Computed values

formula	functional	remark	result
crystalline MoNb on amorphous HfO2, with 4.5 O/nm² at the interface	r2SCAN with HSE06 band edges	a learned potential made the glass; doubtful	ΦBp 3.772 eV
MgPt on amorphous ZrO2	r2SCAN with HSE06 band edges	a learned potential made the glass; doubtful	ΦBp 4.027 eV
4H-SiC with an amorphous Ta0.7Si0.3O1.71N0.43 overlayer	r2SCAN with hybrid band edges	a learned potential made the glass	valence-band offset ΔEv (barrier for holes) 1.577 eV
largely disordered AlZn on amorphous HfO2, with 2 O/nm² at the interface	r2SCAN with HSE06 band edges	a learned potential made the glass; doubtful	ΦBp 4.326 eV